First-principles data

Bi2Mo3O12 (P21/c) by PBE+D3 (remark: D3 may have made this false; it relaxed far from the starting structure) => computed band gap 2.7 eV; vs experiment: band gap = 2.88 eV